DFT results

formula	space group	case	method	remark	γ_surf [J/m^2]
orthorhombic Si2P2S	Cmc2_1	(010) facet, 12.5 Å film	PBE	doubtful: it includes the strain energy of another functional's geometry	0.68
gallite (CuGaS2)	-	(110) facet, 9.5 Å film	rVV10	doubtful: it includes the strain energy of another functional's geometry	0.65
LiMgN	Pnma	(001) surface, 7.5 Å film	MACE-MPA-0+D3(BJ) (machine-learned potential)	-	2.25
monoclinic ordered Ga0.75Al0.25As	Cm	(010) facet, 8.1 Å film	PET-OMat-S (machine-learned potential)	-	0.52
NbVN2	P3m1	(11-20) surface, 7.8 Å film	WC	doubtful: it includes the strain energy of another functional's geometry	1.72
trigonal Co2GaAl2	P3m1	(11-20) facet, 8.0 Å film	SevenNet-0 (machine-learned potential)	-	1.49
xenotime YPO4	I4_1/amd	(110) facet, 9.7 Å film	PBEsol	-	0.95
orthorhombic TiSiGe	F222	(110) facet, 6.3 Å film	optB88-vdW	doubtful: it includes the strain energy of another functional's geometry	1.54
rhombohedral PbSiGe2	R3m	(11-20) facet, 6.3 Å film	PBE	-	0.45
orthorhombic K2Au3	Immm	(100) facet, 9.7 Å film	PBE	doubtful: it includes the strain energy of another functional's geometry	0.33
orthorhombic ordered W0.5Mo0.5	Imma	(001) facet, 4.5 Å film	PBEsol	doubtful: it includes the strain energy of another functional's geometry	3.20
Li2ScAg2	C2/m	(110) surface, 10.4 Å film	revPBE	doubtful: it includes the strain energy of another functional's geometry	0.79